{"formula": "Sn4S6SeTe", "sg": "R3m", "xc": "PET-OMat-S (machine-learned potential)", "remark": "without LO-TO splitting", "highest zone-center phonon [cm⁻¹]": 288}
{"formula": "Mn5Mg2STe6", "sg": "R3m, #160", "xc": "PBEsol", "remark": "not the ground state", "lowest optical phonon at the zone centre (negative if imaginary) [cm⁻¹]": 16.75}
{"formula": "ordered AlP0.5As0.5", "sg": "Pmc21, #26", "case": "in the Al2PSb lattice", "xc": "CAM-B3LYP", "calculated smallest direct gap [eV]": 4.948}
{"formula": "InRhZrMg", "sg": "F-43m, #216", "xc": "PBEsol", "elastic constant C44 [GPa]": 50.45, "Drude plasma energy (mean over directions) [eV]": 3.164, "resistivity times mean free path, ρλ (mean over directions) [10⁻¹⁶ Ω m²]": 16.89, "Poisson's ratio (Hill average)": 0.382, "longitudinal speed of sound in a polycrystal [km/s]": 4.554, "transverse speed of sound in a polycrystal [km/s]": 1.988}
{"formula": "epsilon-indium sulphide", "expt.": "In2S3 (β, tetragonal, spinel type, I41/amd): smallest direct gap = 2.03 eV", "xc": "HSE06", "calculated smallest direct gap [eV]": 1.647}
{"formula": "YAg2Al3", "sg": "P6/mmm", "xc": "TPSS", "density of states within about 0.2 eV of the Fermi level [states/eV per atom]": 0.260}
{"formula": "YO2", "sg": "Immm", "case": "on the lattice of LaO2", "xc": "SOGGA11-X", "calculated smallest direct gap [eV]": 6.743}
{"formula": "SrCaY4Ag4Au2", "sg": "Imm2", "xc": "optB88-vdW", "volume [Å³ per atom]": 24.1}
{"formula": "TiLi2", "sg": "P6/mmm", "xc": "MACE-MPA-0 (machine-learned potential)", "shear modulus (Hill average) [GPa]": 14.74, "Young's modulus (Hill average) [GPa]": 37.76, "elastic constant C11 [GPa]": 61.01, "elastic constant C12 [GPa]": 24.25, "elastic constant C13 [GPa]": 5.55, "elastic constant C33 [GPa]": 66.18}
{"formula": "AlCl2I", "sg": "C2/m", "xc": "CAM-B3LYP", "calculated smallest direct gap [eV]": 7.835}
{"formula": "BeCdSe2", "sg": "I-42d, #122", "xc": "PET-OMAD-S (machine-learned potential)", "elastic constant C44 [GPa]": 37.81, "Poisson's ratio (Hill average)": 0.304, "longitudinal speed of sound in a polycrystal [km/s]": 4.313, "transverse speed of sound in a polycrystal [km/s]": 2.289, "elastic Debye temperature [K]": 273.1}
{"formula": "Sr2MgSe3", "sg": "Immm", "xc": "WC", "hole mass (harmonic mean over directions) [m_e]": 0.397, "median energy of the optical transitions [eV]": 5.380}
{"formula": "NiAs-type MgTe", "sg": "P63/mmc", "case": "+1.5% biaxial strain in the (11-20) plane", "expt.": "unstrained MgTe (wurtzite, P63mc): density = 3.85 g/cm³", "xc": "r2SCAN", "lattice constant c [Å]": 6.968, "density [g/cm³]": 4.700, "mean distance to the nearest neighbour [Å]": 2.982, "shortest distance from Te to its first shell of neighbours [Å]": 2.982, "longest distance from Te to its first shell of neighbours [Å]": 3.019, "strain normal to the (11-20) plane [%]": -1.047}
{"formula": "monoclinic gallia", "case": "biaxial ε∥ = +2.4%, (100) plane", "expt.": "unstrained Ga2O3 (β, C2/m): smallest direct gap = 4.9 eV (ARPES)", "xc": "HSE06", "calculated smallest direct gap [eV]": 4.078}
{"formula": "AgZrRuRh", "sg": "F-43m", "xc": "PBEsol", "lowest optical phonon at the zone centre (negative if imaginary) [cm⁻¹]": 132.0}
{"formula": "LiAgRh4", "sg": "Pmmm, #47", "xc": "HISS+SOC", "volume [Å³ per atom]": 13.9}